| Crystal | Space group | System | Method | Remark | Result |
|---|---|---|---|---|---|
| aluminum nitride (AlN) | - | v_Al–O_N, charge -1, spin 1/2, about C1 symmetry, nucleus: Al with 4 N at 1.87 to 1.89 Å, 1.88 Å from the atom with the most spin | r²SCAN on HSE06 geometries | the sign means little, as η is near 1 | ²⁷Al quadrupolar coupling constant 3.24 MHz |
| alpha-Al2O3 | R-3c | C on Al's site next to a vacancy of Al, charge -1, spin 1/2, about C1 symmetry, nucleus: Al with 6 O at 1.83 to 1.98 Å, 1.93 Å from the atom with the most spin | HSE06 hybrid DFT | - | ²⁷Al quadrupolar coupling constant 7.28 MHz; EFG asymmetry parameter η 0.45; atomic spin population (Voronoi partitioning) -0.005 electrons; integrated s spin density inside the atomic PAW sphere -0.002 electrons; p-projected spin magnetization within the atom's PAW sphere -0.003 electrons; integrated d spin density inside the atomic PAW sphere -0.001 electrons |